Calculated properties

With r2SCAN meta-GGA, we obtain for orthorhombic In4AlGaAs2Sb4 (space group C222, orthorhombic) a mean separation ⟨d⟩ between gallium and its 6 closest neighbors of 2.939 Å.